Li5PS4F2 (Amm2) by DFT-r2SCAN => nearest-neighbour Li–F distance 1.94 Å, nearest-neighbour P–S distance 2.04 Å